First-principles data

MACE-MPA-0 (machine-learned potential) predicts that the orthorhombic Ru2Co2NiAl5(010) surface (space group Amm2) (slab thickness = 6.1 Å) has a surface energy σ of 2.13 J/m^2. hybrid DFT (HSE06) predicts that the hexagonal Sc3PtGa5(10-10) surface (space group P-62m) (slab thickness = 22.9 Å) (remark: doubtful: it includes the strain energy of another functional's geometry) has a surface energy σ of 1.62 J/m^2. DFT (r2SCAN) predicts that the (101) surface of Ca4InSb (space group P4/mmm) (4.3 Å film) has a surface energy σ of 0.48 J/m^2. DFT (LDA) gives the orthorhombic Ti3CN2(110) surface (space group Cmcm) (slab thickness = 8.0 Å) (remark: doubtful: it includes the strain energy of another functional's geometry) a surface energy σ of 2.58 J/m^2. DFT (LDA) predicts that the rhombohedral ordered Mg0.2Zn0.8S0.6Te0.4(11-20) surface (space group R3m) (slab thickness = 6.0 Å) (remark: doubtful: it includes the strain energy of another functional's geometry) has a surface energy σ of 0.44 J/m^2. optB88-vdW gives the orthorhombic BaAu(100) surface (space group Pnma) (slab thickness = 8.3 Å) (remark: doubtful: it includes the strain energy of another functional's geometry) a surface energy σ of 0.66 J/m^2. r²SCAN+rVV10 predicts that the cubic NaBa2RuO6(110) surface (space group Fm-3m) (slab thickness = 5.8 Å) (remark: doubtful: it includes the strain energy of another functional's geometry) has a surface energy σ of 0.82 J/m^2. PET-MAD-S 1.6 (machine-learned potential) predicts that the tetragonal Sc3GeN(100) surface (space group P4/mbm) (slab thickness = 12.2 Å) has a surface energy σ of 1.46 J/m^2. SevenNet-0 (machine-learned potential) gives the trigonal Rb2PuCl6(10-10) surface (space group P-3m1) (slab thickness = 18.8 Å) a surface energy σ of 0.07 J/m^2. DFT-PBEsol gives the orthorhombic ordered Hf0.5Zr0.5AsS(100) surface (space group Imm2) (slab thickness = 3.6 Å) a surface energy σ of 1.07 J/m^2. DFT (r2SCAN) gives the orthorhombic SrPd2Sb(010) surface (space group Pnma) (slab thickness = 10.6 Å) a surface energy σ of 1.03 J/m^2. HISS gives the (110) surface of Mo2IrCo (space group P4/mmm) (5.7 Å film) (remark: doubtful: it includes the strain energy of another functional's geometry) a surface energy σ of 3.72 J/m^2. hybrid DFT (HSE06) gives the (110) surface of La3RhAu (space group Cmcm) (11.7 Å film) (remark: doubtful: it includes the strain energy of another functional's geometry) a surface energy σ of 0.86 J/m^2. hybrid DFT (HSE06) gives the monoclinic ordered Mg0.5Cd0.5S0.75Se0.25(010) surface (space group Cm) (slab thickness = 10.3 Å) a surface energy σ of 0.43 J/m^2. PET-OMat-S (machine-learned potential) gives the (110) surface of Mn2RuSn (space group F-43m) (6.4 Å film) a surface energy σ of 1.39 J/m^2. r²SCAN+SOC gives the Heusler MnFe2Ge(110) surface (slab thickness = 4.0 Å) (remark: doubtful: it includes the strain energy of another functional's geometry) a surface energy σ of 1.10 J/m^2.